Calculated properties

CsKPtH2 (#160), same cell size and shape as CsRbPtH2
functional: WC
calculated smallest direct gap: 2.587 eV

Ba2Sr2AsSbBr2 (#10)
functional: PBEsol+D3(BJ)
calculated smallest direct gap: 0.894 eV

bismuthinite (Bi2S3) (Pnma), -1.6% uniaxial strain along [001]
functional: HSE06+D3(BJ)
calculated smallest direct gap: 1.863 eV
energy relative to the unstrained cell: 1.236 meV/atom
uniaxial stress, positive in tension: -1.062 GPa
expt.: Bi2S3 (Pnma): smallest direct gap = 1.7 eV (electrodeposited film)

Na4InI5 (#71)
functional: DFT (r2SCAN)
calculated smallest direct gap: 2.691 eV

V2MoO8 (#35), -1% isotropic strain within the (001) plane
functional: DFT (r2SCAN)
calculated smallest direct gap: 1.790 eV

Be2ZnCdSe4 (I-4)
functional: HISS
calculated smallest direct gap: 3.703 eV

NaScAg2Cl6 (R3), -0.75% biaxial strain in the (0001) plane
functional: hybrid DFT (HSE06)
calculated smallest direct gap: 4.388 eV

Al2O3 (C2/m)
functional: DFT (r2SCAN)
calculated smallest direct gap: 5.565 eV
expt.: Al2O3 (α, R-3c): band gap = 8.7 eV (single crystal)